TaPt (P4/mmm), (110) surface, 13.8 Å film | DFT-LDA | work function φ 4.41 eV
Y<sub>2</sub>PTe (R-3m) | DFT (r2SCAN) | near-Fermi-level density of states (DOS, window half-width ≈ 0.2 eV) 0.369 states/eV per atom | ⟨v<sub>F</sub>⟩ 5.953 10⁵ m/s
Hf3TiAl8 (R3m), Nb substituting for Ti, 1 in 4 | DFT (PBEsol) | near-Fermi-level density of states (DOS, window half-width ≈ 0.4 eV) 0.431 states/eV per atom
InCuHfSe<sub>3</sub> (Cmcm), neutral Cu antisite on the Hf site (Cu<sub>Hf</sub>), 36 atoms/cell | DFT (r2SCAN) (remark: doubtful: the moment doesn't fit the electron count, so bands are partly filled on this k-mesh) | net spin magnetic moment per cell 0.643 μB | maximum atom-resolved spin moment 0.160 μB
Nb<sub>3</sub>Al<sub>2</sub>C (P4<sub>1</sub>32), F dopant on a C site (F<sub>C</sub>), 1-in-4 replacement | DFT (r2SCAN) | a-axis lattice constant 7.108 angstrom | average distance from the dopant site to its 6 nearest neighbors 2.312 angstrom | change in average atomic volume 0.563 %
MgFeRhPt (F-43m), Ag dopant on a Rh site (Ag<sub>Rh</sub>), 1-in-8 replacement | DFT (PBEsol) | near-Fermi-level density of states (DOS, window half-width ≈ 0.4 eV) 0.861 states/eV per atom | degree of spin polarisation around E<sub>F</sub> -70.54 % | maximum atom-resolved spin moment 3.226 μB
Nb<sub>2</sub>Co<sub>8</sub>NiAl (P3m1), Au dopant on a Co site (Au<sub>Co</sub>) (site 4 of 4), 1-in-24 replacement | DFT (PBEsol) | near-Fermi-level density of states (DOS, window half-width ≈ 0.4 eV) 1.312 states/eV per atom | degree of spin polarisation around E<sub>F</sub> -17.30 % | net spin magnetic moment per cell 14.11 μB | maximum atom-resolved spin moment 1.398 μB
TaVCo (P4/nbm) | DFT (r2SCAN) | calculated VBM–CBM gap 0.00 eV